crystal  symmetry  functional  minimum first-shell distance around Zn [Å]  maximum first-shell bond length around zinc [Å]
MgZn3O4  Cm  PBEsol  1.966  1.994
MgZnO2  Cm  PBEsol  1.967  1.998